Calculated properties

## LaNiO$_{6}$Br (P312)
r2SCAN+rVV10 results
remark: not the ground state
net moment: 0.2 μB per atom

## Fe$_{2}$PdNi$_{5}$ (Pmmm)
r2SCAN results
net moment: 1.3 μB per atom